Within PET-OMat-S (machine-learned potential), PtHfS2 in #166 is found to have a frequency of the lowest Γ-point optical mode (negative values denote imaginary frequencies) of 46.33 cm^-1.